First-principles data

According to PBEsol ΔSCF on r2SCAN+rVV10 geometries, a surface Zr atom (bonded to 6 O, and to N of the adsorbate; 1.5 Å below the adsorbate-free surface's top heavy atom) beside the adsorbed product of the step O-Hf(NEtMe)3* + H2O → O-Hf(NEtMe)2(OH)* + HNEtMe (earlier: Hf(NEtMe)4 binds at O-H and loses NEtMe as HNEtMe) on hydroxylated m-ZrO2(-111) slab with 4.5 bridge-bonded OH per nm² of surface (coverage = 0.75/nm2) (remark: its lab check passed, but had no case like this; the product may have lower forms; less sure for a transition metal in a compound) has a Zr 3d5/2 CLS relative to the substrate component of -0.07 eV.